Formula	Space group	Case	Functional	Remark	Formation enthalpy [eV]
N6 Sr1	Fddd, no. 70	neutral O in an interstitial position (O_i), 56-atom simulation cell, N-rich chemical potentials	hybrid DFT (HSE06)	-	0.92
Ca1 O6 Sr1 Ti2	I-42m, no. 121	neutral Ca vacancy defect (VCa), 40-atom host supercell, chemical potentials taken from the elemental phases	DFT (r2SCAN)	-	9.53
Ba2 S8 Sn3	C2/m, no. 12	neutral S vacancy defect (VS) (site 1 of 3), 26-atom host supercell, chemical potentials taken from the elemental phases	rev-vdW-DF2	doubtful: it includes the strain energy of another functional's geometry	1.68
Ga2Se3	C2/m	neutral Se interstitial, 30-atom cell, Ga-rich	SOGGA11	doubtful: it includes the strain energy of another functional's geometry	2.53
Bi1 In2 Ni1 Pd1	P3m1, no. 156	neutral Bi vacancy defect (VBi), 30-atom host supercell, chemical potentials taken from the elemental phases	hybrid DFT (HSE06)	doubtful: it includes the strain energy of another functional's geometry	0.74
barium dibromide	P31m, no. 157	neutral H in an interstitial position (H_i), 27-atom simulation cell, Br-rich chemical potentials	DFT (r2SCAN)	-	2.18
Ge6 Hf4 Ru7	Im-3m, no. 229	neutral Ru vacancy defect (VRu) (12-fold site), 34-atom host supercell, chemical potentials taken from the elemental phases	DFT (r2SCAN)	-	1.87
Ge2 Si3 Sn1	P1, no. 1	neutral Si vacancy defect (VSi) (site 4 of 6), 48-atom host supercell, chemical potentials taken from the elemental phases	WC	doubtful: it includes the strain energy of another functional's geometry	1.09
Hg4Zn3Te7	Cm	neutral Te vacancy (site 2 of 7), 42-atom cell, from the pure elements	r²SCAN+D3(BJ)-ATM	-	1.92
Ag4 Ga1 Sn1	C2/m, no. 12	neutral Sn interstitial (Sn_i), 24-atom host supercell, chemical potentials taken from the elemental phases	DFT (PBEsol)	-	1.36
Si1 Ta1 Zr1	P4/nmm, no. 129	neutral Ta vacancy defect (VTa), 24-atom host supercell, chemical potentials taken from the elemental phases	optPBE-vdW	doubtful: it includes the strain energy of another functional's geometry	1.84
Cr2Ta2C3	P-1	neutral He interstitial, 35-atom cell, from the pure elements	DFT (PBEsol)	doubtful: it relaxed to a cell whose proportions differ from the given one's by over 8%	3.58
Ca2 P3 Pt7 Sc1	I-4m2, no. 119	neutral Pt vacancy defect (VPt) (site 2 of 4), 26-atom host supercell, chemical potentials taken from the elemental phases	optB86b-vdW	doubtful: it includes the strain energy of another functional's geometry	1.70
Hf1 Ir6 Si4	P-6m2, no. 187	neutral Hf-on-Ir antisite (HfIr) (12-fold site), 33-atom host supercell, chemical potentials taken from the elemental phases	PET-OMat-S (machine-learned potential)	-	1.62
Br4 Cs2 I2 Sn1	I4/mmm, no. 139	neutral Br vacancy defect (VBr), 36-atom host supercell, chemical potentials taken from the elemental phases	rev-vdW-DF2	doubtful: it includes the strain energy of another functional's geometry	1.41
wurtzite BP	P63mc	neutral P-on-B antisite, 36-atom cell, B-rich	PBEsol+D3(BJ)	doubtful: it includes the strain energy of another functional's geometry	4.43
PdCu5Zn6	Cmmm	neutral Cu vacancy (site 2 of 3), 36-atom cell, from the pure elements	DFT (LDA)	doubtful: it includes the strain energy of another functional's geometry	1.30
Al1 Cu5 Ti6	P4mm, no. 99	neutral Al-on-Ti antisite (AlTi) (site 5 of 6), 48-atom host supercell, chemical potentials taken from the elemental phases	N12	doubtful: it includes the strain energy of another functional's geometry	-0.16
Ba4Mg5La	P4/mmm	neutral H interstitial, 40-atom cell, from the pure elements	DFT (PBEsol)	-	-0.58
Pt1 Ru6 Ta5	C2/m, no. 12	neutral Ru vacancy defect (VRu) (next to 1 Pt, 5 Ru and 7 Ta), 24-atom host supercell, chemical potentials taken from the elemental phases	SevenNet-0 (machine-learned potential)	-	1.76
Ni1 Pt3 Si4 Zr2	P-4m2, no. 115	neutral Pt vacancy defect (VPt) (5-fold site), 40-atom host supercell, chemical potentials taken from the elemental phases	hybrid DFT (HSE06)	doubtful: it includes the strain energy of another functional's geometry	4.00
Ag2 Si1 Sn1 Te4	Fmm2, no. 42	neutral Te vacancy defect (VTe) (site 1 of 2), 32-atom host supercell, chemical potentials taken from the elemental phases	MACE-MPA-0 (machine-learned potential)	-	1.28
Ge1 La1 Zr1	I4/mmm, no. 139	neutral La vacancy defect (VLa), 30-atom host supercell, chemical potentials taken from the elemental phases	DFT (r2SCAN)	-	2.63
CaMgSc2Zn4	R-3m	neutral Ca vacancy, 32-atom cell, from the pure elements	DFT (PBEsol)	-	1.21